DFT results

Formula, Space group, Case, Functional, net magnetization [μ_B/atom], experiment
Fe2Co, I4/mmm, at 4 GPa, OFR2, 2.3, -
Fe2Ni3Ag, P4/mmm, -, WC, 1.1, -
trigonal AcCuO6Te, P312, +3.6% shear strain between [11-20] and [0001], r2SCAN+rVV10, 0.2, -
rhombohedral GeNiO3, R-3, -, HSE06 hybrid DFT, 0.4, -
orthorhombic Co3InMg2, Cmmm, on the lattice of Mg2Rh3In, optB88-vdW, 0.1, -
L12 FePd3, Pm-3m, at 10 GPa, r2SCAN+SOC, 1.1, "FePd3 (Cu3Au type (L1_2), Pm-3m) at ambient pressure: saturation moment per atom = 0.975 μB"
rhombohedral Mn3Nb2Si, R-3m, -, r2SCAN+rVV10, 0.7, -
tetragonal MnTa2, I4/mcm, -, r2SCAN meta-GGA, 0.5, -